Simulation summary

1. AgCu2Sn5 (Cm): DFT-r2SCAN density of states within about 0.2 eV of the Fermi energy 0.377 states/eV per atom
2. NdPd2Sn2 intermetallic (No. 139): DFT-HSE06 (remark: doubtful: the run may have ended in a false, metastable or unconverged electronic or spin state) density of states within about 0.2 eV of the Fermi energy 1.130 states/eV per atom, degree of spin polarisation around E<sub>F</sub> 55.99 %, largest atomic spin magnetic moment 3.609 Bohr magnetons
3. Pt5Sn2 (P4/mmm), +1% uniaxial strain along [110]: DFT-PBEsol density of states within about 0.2 eV of the Fermi energy 0.203 states/eV per atom, strain energy 1.108 meV/atom, uniaxial stress σ (positive in tension) 1.945 GPa
4. gamma''-NbNi3 (I4/mmm), -1.5% biaxial strain in the (001) plane: WC density of states within about 0.2 eV of the Fermi energy 0.413 states/eV per atom, Fermi-surface average of v<sub>F</sub> 4.048 10⁵ m/s